Computed values

Within LDA, an atomically thin sheet of monoclinic ScGeTe$_{3}$ [P2$_{1}$/m] (N = 2 layers) is found to have a density of states within about 0.2 eV of the Fermi energy of 0.420 states/eV per atom.
Within vdW-DF-cx, the (10-10) surface of Mg3Ir2CuIn3 [P-62m] (13.2 Å film) (remark: doubtful) is found to have a density of states within about 0.2 eV of the Fermi energy of 0.390 states/eV per atom.
monoclinic SnTi$_{3}$O$_{7}$ (tin titanium oxide) [P2$_{1}$/m] was studied in DD-r2SCANH, where its calculated largest energy gap near the Fermi level equals 2.800 eV and its calculated energy gap between occupied and unoccupied states equals 2.800 eV.
Within HSE06, the neutral point defect Va$_{Li}$ (8-fold site) in rhombohedral Li$_{4}$RuH$_{6}$ (lithium ruthenium hydride) [R-3c] (44-atom supercell) is found to have a mean outward displacement of first-shell atoms from the defect site of 0.119 Å and a maximum change in position of a host atom of 0.158 Å.
Co3N [P6322] was studied in optB86b-vdW, where its density of states within about 0.4 eV of the Fermi energy equals 1.280 states/eV per atom, its spin polarization ratio near the Fermi energy equals -41.01 % and its largest local magnetic moment (spin contribution) equals 0.806 μB.
The neutral point defect Va$_{Zr}$ (next to 6 S) in trigonal ordered Hf$_{0.6}$Zr$_{0.4}$S$_{1.2}$Se$_{0.8}$ [P3m1] (45-atom supercell) was studied in r2SCAN+D3(BJ), where its calculated largest energy gap near the Fermi level equals 0.554 eV and its calculated energy gap between occupied and unoccupied states equals 0.554 eV.
The neutral point defect Va$_{Nb}$ in rhombohedral Ti$_{4}$NbCN$_{4}$ [R3m] (pure-element reservoirs, 40-atom supercell) was studied in optPBE-vdW (remark: doubtful: it includes the strain energy of another functional's geometry), where its E$_{form}$ equals 1.2 eV.
rhombohedral Sr$_{3}$CaMgIn$_{3}$ intermetallic [R3m] was studied in PET-OMat-S (machine-learned potential), where its average volume per atom equals 33 Å3/atom.
a (100)-oriented orthorhombic Ag$_{2}$GeTe$_{3}$ surface [Imm2] (thickness t = 8.9 Å) was studied in optB88-vdW, where its IP equals 5.0 eV.
Within MACE-MPA-0 (machine-learned potential), tetragonal Sc$_{3}$Au$_{2}$Cu intermetallic [P4/mmm] is found to have an average volume per atom of 19 Å3/atom.
Within PBEsol+DMFT, CoPt2Al [I4/mmm] is found to have a largest long-lived d-shell local moment in the paramagnetic state of 1.514 μB and a largest instantaneous d-shell magnetic moment of 1.821 μB.
The neutral point defect Pd$_{i}$ in tetragonal LaPd$_{6}$Bi intermetallic [P4/mmm] (32-atom supercell) was studied in HLE17, where its density of states within about 0.4 eV of the Fermi energy equals 0.411 states/eV per atom.
Within GGA-PBEsol, the point defect P$_{S}$ (site 1 of 3) in wurtz-stannite copper cadmium tin sulphide (substitution level 1/16) is found to have a substitutional energy of 1.2 eV.
The (001) surface plane of tetragonal Co$_{2}$Pt intermetallic [I4$_{1}$/amd] (thickness t = 5.5 Å) was studied in GGA-PBEsol, where its density of states within about 0.2 eV of the Fermi energy equals 1.499 states/eV per atom, its spin polarization ratio near the Fermi energy equals -74.62 % and its largest local magnetic moment (spin contribution) equals 1.987 μB.
Within r²SCAN, triclinic Mn$_{2}$Pd$_{6}$Sn intermetallic [P-1] is found to have a density of states within about 0.4 eV of the Fermi energy of 0.434 states/eV per atom and a largest local magnetic moment (spin contribution) of 4.088 μB.
The neutral point defect B$_{i}$ in cubic Ti$_{3}$Te (titanium telluride) [Pm-3n] (32-atom supercell) was studied in r²SCAN, where its maximum change in position of a host atom equals 0.703 Å.
Within r2SCAN+rVV10, the point defect Ni$_{Fe}$ in tetragonal V$_{2}$MoFe intermetallic [P4/mmm] (substitution level 1/8) (remark: doubtful: the cells may be in different spin or electronic states, so their differences needn't come from the stated change) is found to have a density of states within about 0.4 eV of the Fermi energy of 0.683 states/eV per atom, a spin polarization ratio near the Fermi energy of 3.71 %, a total magnetic moment per cell of 2.489 μB and a largest local magnetic moment (spin contribution) of 2.363 μB.
Within r²SCAN, the point defect Sb$_{Fe}$ in cubic perovskite strontium ferrate(IV) [Pm-3m] (substitution level 1/7) is found to have a lattice parameter a of 3.871 Å, an average nearest-neighbor distance at the 6-coordinate dopant site of 1.957 Å and a relative change in volume per atom of 3.498 %.
An atomically thin sheet of monoclinic ZrSeTe [P2$_{1}$/m] (N = 2 layers) was studied in optB86b-vdW, where its density of states within about 0.2 eV of the Fermi energy equals 0.159 states/eV per atom.
Within HSE06+D3(BJ), a sheet of NbMoS3Se [Cm] (1 layer) is found to have a calculated bandgap energy of 0.4 eV.
Within GGA-PBEsol, rhombohedral Li$_{3}$MoO$_{3}$F$_{3}$ [R3] is found to have a formation enthalpy of -2.6 eV per atom.
Within GGA-PBEsol, orthorhombic BeCd$_{2}$SeTe$_{2}$ [Imm2] is found to have a formation enthalpy of -0.4 eV per atom.
Within HSE06+D3(BJ), monoclinic HfTa$_{2}$Te$_{6}$ (hafnium tantalum telluride) [C2/m] is found to have a calculated bandgap energy of 0.0 eV.
A (100) film of Ru2Co3 (about 11 Å thick ({211} on the underlying cubic axes)) was studied in GGA-PBEsol (remark: doubtful), where its density of states within about 0.2 eV of the Fermi energy equals 1.441 states/eV per atom, its spin polarization ratio near the Fermi energy equals -7.90 % and its largest local magnetic moment (spin contribution) equals 1.446 μB.
Within GGA-PBEsol, tetragonal La$_{4}$HfAs$_{5}$ (lanthanum hafnium arsenide) [I4] is found to have a lattice parameter a of 9.379 Å, a unit-cell edge length c of 5.973 Å, a ρ of 7.008 g/cm^3, an average nearest-neighbour interatomic distance of 2.860 Å and a minimum interatomic distance of 2.768 Å.
Within LDA, the neutral point defect C$_{i}$ in trigonal Hf$_{4}$Cr$_{2}$CN$_{5}$ [P-3m1] (48-atom supercell) is found to have a density of states within about 0.4 eV of the Fermi energy of 0.365 states/eV per atom, a spin polarization ratio near the Fermi energy of 0.77 %, a total magnetic moment per cell of 13.26 μB and a largest local magnetic moment (spin contribution) of 2.174 μB.
The neutral point defect Al$_{Y}$ in tetragonal Y$_{2}$NiAl$_{8}$ intermetallic [P4/mmm] (pure-element reservoirs, 33-atom supercell) was studied in r2SCAN+SOC, where its E$_{form}$ equals 2.8 eV.
Within LDA, Cd substituting for Ge in Fe2CoGe [F-43m] (1 in 8) is found to have a density of states within about 0.4 eV of the Fermi energy of 0.832 states/eV per atom, a spin polarization ratio near the Fermi energy of -13.94 %, a total magnetic moment per cell of 37.68 μB and a largest local magnetic moment (spin contribution) of 2.565 μB.
cubic ScAgZnAl intermetallic [F-43m] was studied in HSE06, where its density of states within about 0.4 eV of the Fermi energy equals 0.259 states/eV per atom.
Within HSE06, the point defect S$_{As}$ in orthorhombic In$_{4}$N$_{2}$AsSb [Pmm2] (substitution level 1/4) (remark: doubtful: it includes the strain energy of another functional's geometry) is found to have a substitutional energy of -1.0 eV.
The (110) surface plane of tetragonal Pd$_{3}$AuZn$_{4}$ intermetallic [P4/mmm] (thickness t = 8.2 Å) was studied in GGA-PBEsol (remark: doubtful), where its density of states within about 0.2 eV of the Fermi energy equals 0.455 states/eV per atom.
a (100)-oriented orthorhombic Cs$_{2}$HgClBr$_{3}$ surface [Immm] (thickness t = 13.6 Å) was studied in LDA, where its CBM depth below vacuum equals 4.4 eV.